First-principles data

r2SCAN+U predicts that trigonal NpU2Rb3O9 (space group No. 164) has a mean atomic volume of 16.2 Å^3/atom.
r²SCAN predicts that HfTiRu (space group Amm2) has a mean atomic volume of 16.9 Å^3/atom.
r²SCAN predicts that orthorhombic AlGa14In (space group No. 38) has a mean atomic volume of 18.3 Å^3/atom.
r²SCAN gives rhombohedral CdHg4MgLi2 (space group No. 166) a mean atomic volume of 19.9 Å^3/atom.
r2SCAN+rVV10 predicts that triclinic C32H20N4 (space group No. 2) has a mean atomic volume of 9.8 Å^3/atom.
r2SCAN+rVV10 predicts that vacancy-ordered double perovskite cesium titanium bromide has a mean atomic volume of 33.2 Å^3/atom.
r²SCAN gives triclinic Y2S6O21 (space group No. 2) a mean atomic volume of 13.0 Å^3/atom.
r²SCAN gives cubic Al7Cu16Dy6 (space group No. 225) a mean atomic volume of 15.8 Å^3/atom.
r2SCAN+rVV10 gives RbInGeTe3 (space group Cmcm) a mean atomic volume of 34.3 Å^3/atom.
r2SCAN+rVV10 predicts that tetragonal In2CuSe4 (space group No. 82) has a mean atomic volume of 25.7 Å^3/atom.
r²SCAN gives monoclinic Cr6Mo2V (space group No. 12) a mean atomic volume of 13.6 Å^3/atom.
r²SCAN gives tetragonal W2CaSi2C (space group No. 123) a mean atomic volume of 15.9 Å^3/atom.
r²SCAN gives LiAcPuO6 (space group P312) a mean atomic volume of 14.7 Å^3/atom.
r²SCAN predicts that LiSrRu2O8 (space group C2/m) has a mean atomic volume of 14.8 Å^3/atom.
r2SCAN+U predicts that tetragonal PaCoO4 (space group No. 125) has a mean atomic volume of 11.8 Å^3/atom.
r²SCAN gives orthorhombic GaPtNb2 (space group No. 47) a mean atomic volume of 16.2 Å^3/atom.
r2SCAN+rVV10 gives rhombohedral MnTeS (space group No. 166) a mean atomic volume of 22.1 Å^3/atom.
r²SCAN predicts that orthorhombic Cu6Pd6La (space group No. 71) has a mean atomic volume of 14.6 Å^3/atom.
r²SCAN predicts that Ag7Ga2 (space group P-31m) has a mean atomic volume of 17.1 Å^3/atom.
r²SCAN gives rhombohedral Co2LaSi (space group No. 166) a mean atomic volume of 18.6 Å^3/atom.
r²SCAN predicts that monoclinic Zn2Co3La8 (space group No. 10) has a mean atomic volume of 29.3 Å^3/atom.
r2SCAN+rVV10 predicts that monoclinic C10H10B2N4 (space group No. 11) has a mean atomic volume of 9.9 Å^3/atom.
r²SCAN predicts that Li2PbCeSe4 (space group P2/m) has a mean atomic volume of 24.9 Å^3/atom.
r²SCAN predicts that rhombohedral Ni2Co6FeY3 (space group No. 166) has a mean atomic volume of 14.6 Å^3/atom.
r2SCAN+rVV10 gives monoclinic Al2RaCl8 (space group No. 13) a mean atomic volume of 30.4 Å^3/atom.
r²SCAN predicts that triclinic Al6Ga12Cr (space group No. 2) has a mean atomic volume of 17.9 Å^3/atom.
r²SCAN gives MoCrCo (space group Imma) a mean atomic volume of 12.5 Å^3/atom.
r²SCAN predicts that orthorhombic SnFeMn2 (space group No. 44) has a mean atomic volume of 15.3 Å^3/atom.
r²SCAN gives CrAl3 (space group I4/mmm) a mean atomic volume of 14.7 Å^3/atom.
r²SCAN gives cubic AgCuYLa (space group No. 216) a mean atomic volume of 24.4 Å^3/atom.
r²SCAN gives rhombohedral Ca6Sr (space group No. 148) a mean atomic volume of 44.8 Å^3/atom.
r²SCAN gives TiIrGe (space group P-6m2) a mean atomic volume of 15.0 Å^3/atom.